Simulation summary

| Formula | Symmetry | Method | Result |
|---|---|---|---|
| WSi | P-6m2 | PBEsol+SOC | density of states within about 0.2 eV of the Fermi level 0.327 states/eV per atom; mean Fermi velocity 4.545 10⁵ m/s |
| PtNiCo2 | C2/m | WC | net moment 1.09 μB/atom |